Calculated properties

formula  space group  method  result
Sr3Ge4  Immm  DFT-r2SCAN  ε2 at 3 eV excluding the intraband (Drude) term 15; ε2 at 5 eV excluding the intraband (Drude) term 5.9
tetragonal Y2Pd4AlGe3 (yttrium palladium aluminum germanide)  P-4m2, no. 115  DFT-r2SCAN  ε2 at 3 eV excluding the intraband (Drude) term 8.1; ε2 at 5 eV excluding the intraband (Drude) term 7.0
W3Rh2Ir3  Immm  DFT-r2SCAN  ε2 at 3 eV excluding the intraband (Drude) term 27; ε2 at 5 eV excluding the intraband (Drude) term 12
orthorhombic intermetallic Ag3Au8Zn2  Cmmm, no. 65  DFT-r2SCAN  ε2 at 3 eV excluding the intraband (Drude) term 5.6; ε2 at 5 eV excluding the intraband (Drude) term 4.4
hexagonal intermetallic ZrRe2  P6_3/mmc, no. 194  DFT-r2SCAN  ε2 at 3 eV excluding the intraband (Drude) term 21; ε2 at 5 eV excluding the intraband (Drude) term 12
LuSn2  Cmcm  DFT-r2SCAN  ε2 at 0.5 eV excluding the intraband (Drude) term 71; ε2 at 0.75 eV excluding the intraband (Drude) term 54; ε2 at 1 eV excluding the intraband (Drude) term 39; ε2 at 1.25 eV excluding the intraband (Drude) term 27; ε2 at 1.5 eV excluding the intraband (Drude) term 26; ε2 at 2 eV excluding the intraband (Drude) term 20
hexagonal intermetallic CaMgGa4  P-6m2, no. 187  DFT-r2SCAN  ε2 at 0.5 eV excluding the intraband (Drude) term 1.7; ε2 at 0.75 eV excluding the intraband (Drude) term 22; ε2 at 1 eV excluding the intraband (Drude) term 28; ε2 at 1.25 eV excluding the intraband (Drude) term 27; ε2 at 1.5 eV excluding the intraband (Drude) term 34; ε2 at 2 eV excluding the intraband (Drude) term 47
TaNiTe5  Cmcm  r2SCAN+rVV10  ε2 at 0.5 eV excluding the intraband (Drude) term 37; ε2 at 0.75 eV excluding the intraband (Drude) term 32; ε2 at 1 eV excluding the intraband (Drude) term 27; ε2 at 1.25 eV excluding the intraband (Drude) term 19; ε2 at 1.5 eV excluding the intraband (Drude) term 15; ε2 at 2 eV excluding the intraband (Drude) term 14
orthorhombic Sr3Ag4Sb4 (strontium silver antimonide)  Immm, no. 71  r2SCAN+rVV10  ε2 at 0.5 eV excluding the intraband (Drude) term 5.5; ε2 at 0.75 eV excluding the intraband (Drude) term 3.7; ε2 at 1 eV excluding the intraband (Drude) term 6.3; ε2 at 1.25 eV excluding the intraband (Drude) term 6.8; ε2 at 1.5 eV excluding the intraband (Drude) term 7.7; ε2 at 2 eV excluding the intraband (Drude) term 10
orthorhombic intermetallic La2Ni4Ga3  Cmce, no. 64  DFT-r2SCAN  ε2 at 3 eV excluding the intraband (Drude) term 14; ε2 at 5 eV excluding the intraband (Drude) term 8.7
orthorhombic intermetallic CuGa  Pnma, no. 62  DFT-r2SCAN  ε2 at 3 eV excluding the intraband (Drude) term 16; ε2 at 5 eV excluding the intraband (Drude) term 5.4
orthorhombic Y3Pd4Si4 (yttrium palladium silicide)  Immm, no. 71  DFT-r2SCAN  ε2 at 0.5 eV excluding the intraband (Drude) term 89; ε2 at 0.75 eV excluding the intraband (Drude) term 54; ε2 at 1 eV excluding the intraband (Drude) term 30; ε2 at 1.25 eV excluding the intraband (Drude) term 17; ε2 at 1.5 eV excluding the intraband (Drude) term 12; ε2 at 2 eV excluding the intraband (Drude) term 8.5
La5S6  C2/m  r2SCAN+rVV10  ε2 at 0.5 eV excluding the intraband (Drude) term 3.6; ε2 at 0.75 eV excluding the intraband (Drude) term 15; ε2 at 1 eV excluding the intraband (Drude) term 5.8; ε2 at 1.25 eV excluding the intraband (Drude) term 2.5; ε2 at 1.5 eV excluding the intraband (Drude) term 1.5; ε2 at 2 eV excluding the intraband (Drude) term 1.2
tetragonal intermetallic Y2Mg2Ag  I4/mmm, no. 139  DFT-r2SCAN  ε2 at 3 eV excluding the intraband (Drude) term 5.8; ε2 at 5 eV excluding the intraband (Drude) term 4.2
SrNi5Zn7  Imm2  DFT-r2SCAN  ε2 at 3 eV excluding the intraband (Drude) term 14; ε2 at 5 eV excluding the intraband (Drude) term 4.2
hexagonal MgNi3Si2 (magnesium nickel silicide)  P6/mmm, no. 191  DFT-r2SCAN  ε2 at 3 eV excluding the intraband (Drude) term 8.1; ε2 at 5 eV excluding the intraband (Drude) term 9.7